Computed values

| compound | symmetry | method | remark | result | experiment |
|---|---|---|---|---|---|
| Cs6IBr5 | C2/m | hybrid DFT (HSE06) | - | calculated direct band gap 5.20 eV; calculated SOC-corrected band gap 4.93 eV; calculated lowest direct bandgap including spin-orbit interaction 4.93 eV | - |
| Rb3K2CuSb2 | R-3m | hybrid DFT (HSE06) | - | calculated direct band gap 1.78 eV; calculated SOC-corrected band gap 1.38 eV; calculated lowest direct bandgap including spin-orbit interaction 1.63 eV | - |
| BiInS2 | P21/m | hybrid DFT (HSE06) | - | calculated direct band gap 0.90 eV; calculated SOC-corrected band gap 0.60 eV; calculated lowest direct bandgap including spin-orbit interaction 0.70 eV | - |
| S2O5F2 | P-421c | r²SCAN+rVV10 | - | calculated direct band gap 6.69 eV | - |
| Na3SmDy2Se6 | C2/m | hybrid DFT (HSE06) | 4f levels left out | calculated direct band gap 3.07 eV | - |
| calcium titanate-type MgAl2O4 | - | GW (G0W0 from r²SCAN) | - | calculated direct band gap 8.73 eV; spectral weight of the quasiparticle peak at the VBM 0.82; Z factor at the conduction band edge 0.86 | - |
| PbHgNpBr6 | P-31c | hybrid DFT (HSE06) | - | calculated direct band gap 1.17 eV | - |
| C6H4O2NCl | P-1 | hybrid DFT (HSE06) | - | calculated direct band gap 4.52 eV; calculated SOC-corrected band gap 4.45 eV | - |
| gamma-P3N5 | Imm2 | hybrid DFT (HSE06) | - | calculated direct band gap 4.82 eV; calculated SOC-corrected band gap 4.13 eV | P3N5 (amorphous): optical gap 5.1 eV (film, approximate value) |
| KCaCd2F8 | Pmmm | hybrid DFT (HSE06) | - | calculated direct band gap 2.63 eV | - |
| SmGdV2O8 | I-4m2 | hybrid DFT (HSE06) | 4f levels left out | calculated direct band gap 4.48 eV | - |
| marcasite-type RuTe2 | - | hybrid DFT (HSE06) | - | calculated direct band gap 1.70 eV; calculated SOC-corrected band gap 0.97 eV; calculated lowest direct bandgap including spin-orbit interaction 1.62 eV | RuTe2 (phase not stated): band gap 0.25 eV |
| Cs2TiSnO4 | Pmmn | hybrid DFT (HSE06) | - | calculated direct band gap 3.87 eV; calculated SOC-corrected band gap 3.80 eV; calculated lowest direct bandgap including spin-orbit interaction 3.86 eV | - |
| Ca3Co3(AsO4)4 | P21/c | hybrid DFT (HSE06) | - | calculated direct band gap 4.21 eV | - |
| Ba2N2At | C2/c | hybrid DFT (HSE06) | - | calculated direct band gap 0.78 eV | - |
| Al(OH)2Cl·2H2O | C2/c | hybrid DFT (HSE06) | - | calculated direct band gap 7.09 eV; calculated SOC-corrected band gap 7.06 eV | - |